DFT results

Compound	Space group	System	Method	Formation energy [eV]
Ca3Y3AgS8	R-3m	neutral Y vacancy, 30-atom cell, from the pure elements	PET-OMat-S (machine-learned potential)	5.51